Calculated properties

InGaAl₄P₄As₂ [C2], neutral gallium interstitial (Gaᵢ), supercell size: 48 atoms, reference: pure elements by PBEsol+D3(BJ) (remark: doubtful: it includes the strain energy of another functional's geometry) => formation energy 2.6 eV
YLuTa₂O₈ [P2], neutral lutetium interstitial (Luᵢ), supercell size: 24 atoms, reference: pure elements by GGA-PBE (remark: doubtful) => formation energy 2.6 eV
TiMoCN [P3m1], neutral missing nitrogen atom (v_N) (next to 6 Mo), supercell size: 32 atoms, reference: pure elements by PET-OMat-S (machine-learned potential) => formation energy 2.3 eV
LiRh [P-6m2], neutral missing lithium atom (v_Li), 36-atom simulation cell, Li-rich chemical potentials by GGA-PBE (remark: doubtful: it includes the strain energy of another functional's geometry) => formation energy 1.3 eV
SnSb₂Te₄ [R-3m], neutral antisite tellurium on the tin sublattice (Te_Sn), supercell size: 28 atoms, reference: pure elements by MS2 (remark: doubtful: it includes the strain energy of another functional's geometry) => formation energy 1.5 eV
hexagonal lanthanum oxysulfide, neutral oxygen interstitial (Oᵢ), supercell size: 30 atoms, reference: pure elements by DFT-LDA (remark: doubtful: it includes the strain energy of another functional's geometry) => formation energy -1.2 eV
ordered SnS₁.₅Se₀.₅ [Imm2], neutral antisite sulfur on the selenium sublattice (S_Se), supercell size: 24 atoms, reference: pure elements by PBEsol+D3(BJ) (remark: doubtful: it includes the strain energy of another functional's geometry) => formation energy -0.4 eV
chalcopyrite silver indium selenide, neutral indium interstitial (Inᵢ), supercell size: 32 atoms, reference: pure elements by GGA-PBEsol (remark: doubtful) => formation energy 1.5 eV
In₂AlSb₃ [I-4m2], neutral missing indium atom (v_In), supercell size: 30 atoms, reference: pure elements by PET-OMAD-S (machine-learned potential) => formation energy 2.1 eV
In₂AlN₃ [P3m1], neutral missing nitrogen atom (v_N) (next to 3 Al and 1 In), supercell size: 24 atoms, reference: pure elements by GGA-PBEsol => formation energy 3.4 eV
NiTi₂ [Fm-3m], neutral antisite titanium on the nickel sublattice (Ti_Ni), 24-atom simulation cell, Ti-rich chemical potentials by PET-OMat-S (machine-learned potential) => formation energy 2.9 eV
VTa₂NbC₄ [Pmm2], neutral antisite niobium on the carbon sublattice (Nb_C) (site 4 of 4), supercell size: 32 atoms, reference: pure elements by DFT-LDA (remark: doubtful: it includes the strain energy of another functional's geometry) => formation energy 3.6 eV
ordered Sn₀.₀₆₂₅Ge₀.₀₆₂₅Si₀.₈₇₅ [Cm], neutral missing silicon atom (v_Si) (site 5 of 10), supercell size: 32 atoms, reference: pure elements by SevenNet-0 (machine-learned potential) => formation energy 1.4 eV
CdI2-type MgI2 [P-3m1], neutral Mg-on-I antisite, 27-atom cell, I-rich by PBE+D3(BJ) => formation energy 8.5 eV
ordered Ga₀.₅Al₀.₅N [R3m], neutral missing nitrogen atom (v_N) (next to 3 Al and 1 Ga), supercell size: 28 atoms, reference: pure elements by GGA-PBEsol => formation energy 5.3 eV
HgBa₂Ca₂Cu₃O₈ [P4/mmm], neutral antisite copper on the calcium sublattice (Cu_Ca), supercell size: 32 atoms, reference: pure elements by GGA-PBE (remark: doubtful) => formation energy 6.7 eV
LiAlSi [P4/nmm], neutral antisite lithium on the silicon sublattice (Li_Si), supercell size: 24 atoms, reference: pure elements by r²SCAN => formation energy 1.0 eV
ordered CdSe₀.₈Te₀.₂ [Cm], neutral missing selenium atom (v_Se) (site 1 of 4), supercell size: 30 atoms, reference: pure elements by PW91 (remark: doubtful: it includes the strain energy of another functional's geometry) => formation energy 2.8 eV
Os [P63/mmc], neutral C interstitial, 36-atom cell, from the pure elements by GGA-PBEsol (remark: doubtful) => formation energy 3.1 eV
ordered Ge₀.₅Sn₀.₂₅Si₀.₂₅O₂ [P1], neutral missing oxygen atom (v_O) (site 7 of 8), supercell size: 36 atoms, reference: pure elements by PBEsol+D3(BJ) (remark: doubtful: it includes the strain energy of another functional's geometry) => formation energy 3.4 eV
ordered Ge₀.₅Si₀.₅O₂ [P2₁/c], neutral missing silicon atom (v_Si), supercell size: 36 atoms, reference: pure elements by PET-OMat-S (machine-learned potential) => formation energy 13.8 eV
w-boron nitride, neutral lithium interstitial (Liᵢ), (0001) biaxial strain ε = +1.5%, 48-atom cell, B-rich limit by MACE-MPA-0 (machine-learned potential) => formation energy 4.6 eV
ordered Si₂.₅Ge₀.₅C₂ [Cm], neutral copper interstitial (Cuᵢ), supercell size: 30 atoms, reference: pure elements by PBEsol+D3(BJ) (remark: doubtful: it includes the strain energy of another functional's geometry) => formation energy 2.9 eV
fcc cobalt, neutral nitrogen interstitial (Nᵢ), supercell size: 27 atoms, reference: pure elements by GGA-PBEsol => formation energy 0.0 eV
In₄GaAlN₆ [P3m1], neutral gallium interstitial (Gaᵢ), supercell size: 36 atoms, reference: pure elements by SevenNet-0 (machine-learned potential) => formation energy 2.7 eV
1T-hafnium disulfide, neutral sulfur interstitial (Sᵢ), (0001) biaxial strain ε = -1%, 27-atom cell, Hf-rich limit by r²SCAN (remark: doubtful: it includes the strain energy of another functional's geometry) => formation energy 5.1 eV
ordered In₀.₅Al₀.₅N [P3m1], neutral missing nitrogen atom (v_N) (next to 1 Al and 3 In), supercell size: 36 atoms, reference: pure elements by GGA-PBEsol => formation energy 1.9 eV
ordered In₀.₇₅Ga₀.₂₅As₀.₅Sb₀.₅ [P-4m2], neutral antisite gallium on the indium sublattice (Ga_In) (next to 4 As), supercell size: 32 atoms, reference: pure elements by GGA-PBE => formation energy 0.0 eV
Na₃SbO₃ [I-43m], neutral lithium interstitial (Liᵢ), supercell size: 28 atoms, reference: pure elements by RPBE (remark: doubtful: it includes the strain energy of another functional's geometry) => formation energy 1.2 eV
ordered Hf₃Zr₀.₅Ti₀.₅CN₃ [Pm], neutral antisite carbon on the nitrogen sublattice (C_N) (site 1 of 6), supercell size: 32 atoms, reference: pure elements by PET-OMat-S (machine-learned potential) => formation energy 1.5 eV
ordered H₂Cd₀.₅Zn₀.₅O₂ [P2/m], neutral missing oxygen atom (v_O) (3-fold site), supercell size: 30 atoms, reference: pure elements by r2SCAN+D4 (remark: doubtful: it includes the strain energy of another functional's geometry) => formation energy 3.4 eV
Hf3Si3N8 [R3], neutral N vacancy (next to 3 Si), 28-atom cell, from the pure elements by GGA-PBEsol (remark: doubtful: it includes the strain energy of another functional's geometry) => formation energy 5.0 eV